Calculated properties

According to LDA, gallium(II) sulfide [No. 187] has a calculated band-gap energy of 1.37 eV. When GaS (phase not stated) is measured, the band gap is 2.5 eV (indirect, bulk).
At the rev-vdW-DF2 level, SnGeSSe3 [Pm] shows an average volume per atom of 23.7 Å^3/atom.
According to PBEsol, Sn2GeSi [No. 160] has an average DOS within approximately ±0.2 eV of the Fermi level of 0.188 states/eV per atom and an average electron speed at the Fermi level of 4.949 10⁵ m/s.
At the MACE-MPA-0 (machine-learned potential) level, PtNiGeSi [No. 11] shows a lowest zone-centre optic mode frequency (negative when imaginary) of 76.42 cm^-1.
At the PBE level, In replacing Cd in cadmium orthostannate [No. 55] (1 in 8) shows a cell length a of 5.640 Å, a length of lattice vector b of 10.16 Å, a cell parameter along the c axis of 3.252 Å, a ⟨dNN⟩ (dopant site, 6-fold coordination) of 2.283 Å and a ΔV_atom/V_atom of 0.747 %.
According to WC, the (001) C54 titanium disilicide surface [No. 70] (8.6 Å film) has an electron work function of 3.73 eV. As measured, TiSi2 (Fddd) has a work function of 3.95 eV.
At the LDA level, Zn replacing In in InGaO3 II (1 in 6) shows a cell length a of 3.281 Å, a cell parameter along the c axis of 11.90 Å, a ⟨dNN⟩ (dopant site, 6-fold coordination) of 2.085 Å and a ΔV_atom/V_atom of -1.526 %.
At the PBE0 level, Al3InP2Sb2 [No. 8] (remark: doubtful: it includes the strain energy of another functional's geometry) shows an alloy formation enthalpy from the Cm parent compounds In2PSb and Al2PSb of 6.993 meV/atom.
At the PBEsol level, Y2GeSiO7 [No. 8] (remark: doubtful) shows a cell length a of 6.912 Å.
At the PBEsol level, cobalt disilicide [No. 139] (under +1% of biaxial strain in the (001) plane) shows a cell length a of 3.804 Å and a cell parameter along the c axis of 5.238 Å.
According to MACE-MPA-0 (machine-learned potential), the (010) dimolybdenum carbide surface [No. 60] (12.1 Å film) has a surface energy σ of 2.95 J/m^2.
According to r2SCAN+D3(BJ)-ATM, H replacing O (3-fold site) in MgZnGe2O6 [No. 146] (1 in 24) has a calculated widest DOS gap near the Fermi level EF of 3.821 eV and a calculated E_LUMO − E_HOMO of 0.000 eV.